DFT results

Q: What does DFT (PBEsol) give for CuAu-I GaAlAs₂ (uniaxial strain ε = -0.8% along [001])?
A: The avg. transverse strain ε_T is 0.261 %.

Q: What does DFT (PBEsol) give for BeZnS₂ in P3m1 (uniaxial strain ε = +2% along [0001])?
A: The avg. transverse strain ε_T is -0.432 %.

Q: What does DFT (PBEsol) give for gamma titanium aluminide (uniaxial strain ε = -1.6% along [110])?
A: The avg. transverse strain ε_T is 0.591 %.

Q: What does DFT (PBEsol) give for α-scandium (uniaxial strain ε = -4.5% along [0001])?
A: The avg. transverse strain ε_T is 0.948 %.

Q: What does DFT (PBEsol) give for rutile SnO2 in P42/mnm (+0.5% uniaxial strain along [001])?
A: The avg. transverse strain ε_T is -0.182 %.

Q: What does DFT (PBEsol) give for NiAs-type scandium monotelluride in P6₃/mmc (uniaxial strain ε = -2.4% along [0001])?
A: The avg. transverse strain ε_T is 1.177 %.

Task: estimate the DFT (r2SCAN) result for cooperite (platinum monosulfide) (uniaxial strain ε = +1.5% along [001]).
Answer: avg. transverse strain ε_T -0.695 %

Q: What does DFT (PBEsol) give for AlBNAs in R3m (-3% uniaxial strain along [0001])?
A: The avg. transverse strain ε_T is 0.418 %.

Task: estimate the r2SCAN+D3(BJ) result for GeSSe in P3m1 (uniaxial strain ε = -1.5% along [0001]).
Answer: avg. transverse strain ε_T 0.120 %

Task: estimate the DFT (PBEsol) result for GaAl₃N₄ in P4̄m2 (uniaxial strain ε = +2% along [001]).
Answer: avg. transverse strain ε_T -0.686 %

Task: estimate the DFT (PBEsol) result for K2NiF4-type barium orthostannate (uniaxial strain ε = +0.8% along [001]).
Answer: avg. transverse strain ε_T -0.228 %

Task: estimate the DFT (PBEsol) result for GaBAs₂ in P4̄m2 (uniaxial strain ε = -1.2% along [110]).
Answer: avg. transverse strain ε_T 0.415 %